[r2SCAN+rVV10] Ni4Cu3Al7 in Amm2: E_form = -0.49 eV per atom
[DFT-r2SCAN] WCoGe in Pnma, #62: E_form = 0.09 eV per atom
[rVV10] Sn₂S₃ in P2₁/m, #11, two-dimensional crystal, layer number N = 1: E_form = -0.38 eV per atom
[DFT (LDA)] TiVCoAl in F4̄3m, #216 (remark: doubtful: it includes the strain energy of another functional's geometry): E_form = -0.27 eV per atom
[DFT-r2SCAN] Cd2ZnHgSe2Te2 in Cm (remark: doubtful: it includes the strain energy of another functional's geometry): E_form = -0.50 eV per atom
[DFT-r2SCAN] CuInSn in R3̄m, #166: E_form = -0.01 eV per atom
[HSE06+D3(BJ)] Ag2RhI6 in R-3 (remark: doubtful: it includes the strain energy of another functional's geometry): E_form = -0.57 eV per atom
[MACE-MPA-0 (machine-learned potential)] V₅Si in Cmmm, #65: E_form = -0.25 eV per atom
[DFT-r2SCAN] InAlBP₃ in P3m1, #156: E_form = -0.18 eV per atom
[DFT-PBEsol] HfTiCu in I4mm: E_form = -0.13 eV per atom
[GAM] SrNiCuSi in P6̄m2, #187 (remark: doubtful: it includes the strain energy of another functional's geometry): E_form = -0.18 eV per atom
[DFT-HSE06] Ir5Cu2 in Immm (remark: doubtful: it includes the strain energy of another functional's geometry): E_form = 0.13 eV per atom
[N12] In₅GaAs₂Sb₄ in Cm, #8: E_form = -0.08 eV per atom
[vdW-DF-C09] Ti5MoSi4 in P4/m (remark: doubtful: it includes the strain energy of another functional's geometry): E_form = -0.80 eV per atom
[PET-MAD-S 1.6 (machine-learned potential)] GaAl₄B₃P₈ in Cm, #8: E_form = -0.37 eV per atom
[DFT-PBEsol] ZnInF₆ in R3̄, #148: E_form = -2.03 eV per atom
[DFT-r2SCAN] YB₂C in Pbam, #55: E_form = -0.65 eV per atom
[DFT-r2SCAN] Hf₂S₂SeTe in Pm, #6 (remark: doubtful: it includes the strain energy of another functional's geometry): E_form = -1.54 eV per atom
[DFT-HSE06] hexagonal Ga₂S₃ in P6₁, #169: E_form = -0.79 eV per atom [observed: Ga2S3 (Cc): formation enthalpy = -122.8 kcal/mol (298 K)]
[PBEsol+D3] Mg₃ZnCd₂Se₃Te₃ in Cm, #8: E_form = -0.71 eV per atom
[DFT-HSE06] GaBi₂ in I4/mmm, #139 (remark: doubtful: it includes the strain energy of another functional's geometry): E_form = 0.14 eV per atom
[DFT-HSE06] PdAg₃ in Pmmn, #59 (remark: doubtful: it includes the strain energy of another functional's geometry): E_form = -0.10 eV per atom
[mBEEF] MnFeGe in Pmmn (remark: doubtful: it includes the strain energy of another functional's geometry): E_form = -0.20 eV per atom
[DFT-r2SCAN] MgZn₅O₆ in C2/m, #12: E_form = -1.77 eV per atom